First-principles data

Pt$_3$Al (Pm$\bar{3}$m, No. 221), ε$_{biax}$ = +1.6% in the (110) plane | vdW-DF3-opt2 | D(E) averaged from about 0.2 eV below to about 0.2 eV above E$_F$ 0.704 states/eV per atom | average Fermi velocity 3.827 10⁵ m/s | strain energy per atom 8.963 meV/atom | mean in-plane normal stress in the tension-positive convention 6.067 GPa
BaGa2SnO6 (P4/mmm) | optB88-vdW | D(E) averaged from about 0.2 eV below to about 0.2 eV above E$_F$ 0.395 states/eV per atom
Ce$_2$GeCl$_2$ (P$\bar{3}$m1, No. 164) | rev-vdW-DF2 | D(E) averaged from about 0.2 eV below to about 0.2 eV above E$_F$ 2.711 states/eV per atom | spin polarization around the Fermi energy 90.09 % | largest local magnetic moment (spin contribution) 0.848 μB
Ti2Si (I4/mcm) | DFT-r2SCAN | D(E) averaged from about 0.2 eV below to about 0.2 eV above E$_F$ 0.446 states/eV per atom
CrMn$_2$Co (Fm$\bar{3}$m, No. 225), ε$_{biax}$ = +1.6% in the (110) plane | DFT (LDA) (remark: doubtful) | D(E) averaged from about 0.2 eV below to about 0.2 eV above E$_F$ 0.595 states/eV per atom | average Fermi velocity 2.740 10⁵ m/s | spin polarization around the Fermi energy 31.86 % | largest local magnetic moment (spin contribution) 2.062 μB | magnetocrystalline anisotropy K per atom (K > 0 for an easy axis) -0.004 meV/atom | MAE per unit volume (positive for easy-axis anisotropy) -0.052 MJ/m³
VTaCTe2 (P3m1), on the lattice of VTaCSe2 | DFT (LDA) | D(E) averaged from about 0.2 eV below to about 0.2 eV above E$_F$ 0.398 states/eV per atom
V$_3$PtN (Pm$\bar{3}$m, No. 221) | DFT-HSE06 | D(E) averaged from about 0.2 eV below to about 0.2 eV above E$_F$ 0.662 states/eV per atom | Hill-averaged shear modulus G$_H$ 85.26 GPa | Young's modulus (Voigt–Reuss–Hill average) 232.7 GPa | single-crystal elastic constant C11 379.4 GPa | single-crystal elastic constant C12 239.9 GPa | single-crystal elastic constant C44 97.52 GPa
NbMoCr$_2$N$_2$ (P4mm, No. 99) | DFT-PBEsol | D(E) averaged from about 0.2 eV below to about 0.2 eV above E$_F$ 0.413 states/eV per atom
RuIrNi3Al5 (P4mm), +1% biaxial strain in the (001) plane | rMS-RPBEl | D(E) averaged from about 0.2 eV below to about 0.2 eV above E$_F$ 0.403 states/eV per atom
NbSnPtS$_6$ (P3m1, No. 156) | r2SCAN+rVV10 | D(E) averaged from about 0.2 eV below to about 0.2 eV above E$_F$ 0.257 states/eV per atom
Cu$_2$V$_2$Se$_3$S$_3$ (Pm, No. 6) | DFT-PBEsol | D(E) averaged from about 0.2 eV below to about 0.2 eV above E$_F$ 0.570 states/eV per atom
RuNiPtAl (F$\bar{4}$3m, No. 216) | optB88-vdW+SOC | D(E) averaged from about 0.2 eV below to about 0.2 eV above E$_F$ 1.434 states/eV per atom